Computed values

Mn diffusion along the Σ3(112)[1-10] symmetric tilt GB in bcc Mo
functional: r2SCAN
remark: this method missed its lab check
migration barrier of the Mn_Mo–V_Mo complex in the [1-10] direction: 1.47 eV
migration barrier of the Mn_Mo–V_Mo complex in the [11-1] direction: 1.36 eV
barrier to manganese migration by an interstitial or interstitialcy mechanism along [1-10]: 1.10 eV
barrier to manganese migration by an interstitial or interstitialcy mechanism along [11-1]: 1.31 eV